Calculated properties

WTeS (Pnnm) by r2SCAN+rVV10 -> density ρ 8.72 g/cm^3, energy relative to competing phases 30 meV per atom, E_coh 5.14 eV atom⁻¹
Cr3Si5B (Cmcm) by DFT (r2SCAN) -> density ρ 5.17 g/cm^3, energy relative to competing phases 37 meV per atom, E_coh 4.69 eV atom⁻¹, total DOS at the Fermi energy 0.11 per eV per atom
KNi4O8 (R-3m) by r2SCAN+U+rVV10 -> density ρ 3.86 g/cm^3
Cs2LiCuMg2Te4 (C222) by r2SCAN+rVV10 -> density ρ 4.64 g/cm^3, energy relative to competing phases 10 meV per atom, E_coh 3.18 eV atom⁻¹